First-principles data

According to r²SCAN on HSE06 geometries, a Zr_Al-Sc_Al pair in AlN (charge 0, spin 1/2, about C1 symmetry, nucleus: N with 3 Al at 1.86 to 1.89 Å and 1 Zr at 2.12 Å, 2.12 Å from the atom with the most spin) has a ¹⁴N nuclear quadrupole coupling constant of -0.94 MHz and a Voronoi spin population of the atom of 0.038 electrons. According to r²SCAN on HSE06 geometries, an O_N-N_O pair in sinoite (Si2N2O) (charge -1, spin 1/2, about C1 symmetry, nucleus: N with 3 Si at 1.73 to 1.74 Å, 2.69 Å from the atom with the most spin) (remark: this charge is never the stable one) has a ¹⁴N nuclear quadrupole coupling constant of -1.94 MHz and a Voronoi spin population of the atom of 0.057 electrons. According to r²SCAN on HSE06 geometries, a H_i-N_B pair in hexagonal BN (at the measured lattice, charge -2, spin 1/2, about C1 symmetry, nucleus: N with 1 N at 1.35 Å and 2 B at 1.50 to 1.56 Å, part of the defect and with the most spin) has a ¹⁴N nuclear quadrupole coupling constant of 3.83 MHz and a Voronoi spin population of the atom of 0.504 electrons. At the r²SCAN on HSE06 geometries level, a F_i-Zn_Ga pair in GaN (charge -1, spin 1/2, about Cs symmetry, nucleus: N with 3 Ga at 1.89 to 1.94 Å, with the most spin) shows a ¹⁴N nuclear quadrupole coupling constant of 3.82 MHz and a Voronoi spin population of the atom of 0.788 electrons. According to r²SCAN on HSE06 geometries, Ag on Si's site in β-Si3N4 in P63/m (charge -2, spin 1/2, about Cs symmetry, nucleus: N with 2 Si at 1.66 to 1.67 Å and 1 Ag at 2.04 Å, 2.04 Å from the atom with the most spin) has a ¹⁴N nuclear quadrupole coupling constant of -2.93 MHz and a Voronoi spin population of the atom of 0.291 electrons. At the HSE level, a N_i-Bi_Si pair in Si (charge +1, spin 1/2, about Cs symmetry, nucleus: N with 3 Si at 1.73 to 1.76 Å, part of the defect, 1.73 Å from the atom with the most spin) (remark: sensitive to the k-mesh) shows a ¹⁴N nuclear quadrupole coupling constant of -2.43 MHz, an electric field gradient asymmetry parameter of 0.54, a Voronoi spin population of the atom of 0.031 electrons, a s-projected spin magnetization within the atom's PAW sphere of 0.003 electrons and a p contribution to the site's PAW-sphere spin magnetisation of 0.014 electrons. At the r²SCAN on HSE06 geometries level, a N_O-Cl_O pair in monoclinic ZrO2 (charge +3, spin 1/2, on the O site with 3 Zr at a mean 2.09 Å and the O site with 3 Zr at a mean 2.09 Å, about C1 symmetry, nucleus: N with 1 O at 1.37 Å and 2 Zr at 2.15 to 2.26 Å, part of the defect and with the most spin) shows a ¹⁴N nuclear quadrupole coupling constant of -6.74 MHz and a Voronoi spin population of the atom of 0.748 electrons. According to r²SCAN on HSE06 geometries, Ti on Si's site next to interstitial N in 4H-SiC in P63mc (4H polytype, charge +2, spin 1/2, on the quasi-cubic site of Si, about Cs symmetry, nucleus: N with 1 C at 1.26 Å, 1 Si at 1.83 Å and 1 Ti at 2.15 Å, part of the defect and with the most spin) has a ¹⁴N nuclear quadrupole coupling constant of 2.22 MHz and a Voronoi spin population of the atom of 0.495 electrons.